Calculated properties

- amorphous InGaZnO4 with a low mass density of 4.75 g cm⁻³, O atom (bonded to 3 In at 2.08 to 2.11 Å), melt-quench model no. 6, without defects: r2SCAN with semicore states (remark: such values missed their lab check; a learned potential made the glass) quadrupole coupling C_Q of ¹⁷O 4.30 MHz